First-principles data

Crystal & Symmetry & Method & Lowest optical phonon at the zone centre (negative if imaginary) [cm⁻¹] \\
\hline
Ga3RuY3Ge2 & P-62m, #189 & PBEsol & 107.4 \\
HfHgS2 & R-3m & PET-OMAD-S (machine-learned potential) & 17.14 \\